At the r2SCAN+rVV10 level, Na2CaOsCl8 (space group P2/m) shows a cohesive energy with SOC of 3.56 eV atom⁻¹.